Calculated properties

Pd on Zn's site in wurtzite ZnO (P63mc) (charge +1, spin 3/2, about C3v symmetry, nucleus: Zn with 4 O at 1.95 to 2.02 Å, 3.24 Å from the atom with the most spin, mean of 3 alike) was studied in DD-PBE0 on HSE06 geometries (remark: the isotropic part lacks core polarization), where its ⁶⁷Zn isotropic hyperfine interaction A_iso equals -1.85 MHz and its ⁶⁷Zn anisotropic hyperfine constant b (A∥ = a + 2b) equals 0.20 MHz.

N on O's site next to N on O's site in InGaZnO4 (P2/m) (Ga and Zn ordered in rows, charge +1, spin 1/2, on the O site with 2 Ga and 2 Zn at a mean 1.99 Å and the O site with 2 Ga and 2 Zn at a mean 1.99 Å, about C2h symmetry, nucleus: Zn with 4 O at 1.97 to 2.25 Å and 1 N at 2.29 Å, 2.29 Å from the atom with the most spin, mean of 4 alike) was studied in DD-PBE0 on HSE06 geometries (remark: the isotropic part lacks core polarization), where its ⁶⁷Zn isotropic hyperfine interaction A_iso equals 18.5 MHz and its ⁶⁷Zn anisotropic hyperfine constant b (A∥ = a + 2b) equals 2.38 MHz.

Within r2SCAN on HSE06 geometries, a Zn–Mg defect pair (Zn(In)–Mg(In)) in cubic In₂O₃ (charge -1, spin 1/2, on the In site with 6 O at a mean 2.18 Å and the In site with 6 O at a mean 2.19 Å, about C1 symmetry, nucleus: Zn with 5 O at 2.01 to 2.24 Å, part of the defect, 2.67 Å from the atom with the most spin) (remark: this charge is never the stable one; the isotropic part lacks core polarization) is found to have a ⁶⁷Zn isotropic hyperfine interaction A_iso of -18.3 MHz and a ⁶⁷Zn anisotropic hyperfine constant b (A∥ = a + 2b) of 1.80 MHz.

A Zn–Fe defect pair (Zn(Ga)–Fe(Ga)) in GaN (charge 0, spin 2, about C1 symmetry, nucleus: Zn with 4 N at 1.99 to 2.13 Å, part of the defect, 3.19 Å from the atom with the most spin) was studied in DFT-HSE06 (remark: the isotropic part lacks core polarization), where its ⁶⁷Zn isotropic hyperfine interaction A_iso equals 7.19 MHz and its ⁶⁷Zn anisotropic hyperfine constant b (A∥ = a + 2b) equals -0.54 MHz.